| crystal | symmetry | case | method | remark | highest thermodynamically stable charge state [e] | lowest stable defect charge state [e] |
|---|---|---|---|---|---|---|
| zinc-blende GaP | F-43m | interstitial Au | DD-RSH-CAM | a lower state may be missing; a further charge may be stable; this method missed its lab check | 1 | -1 |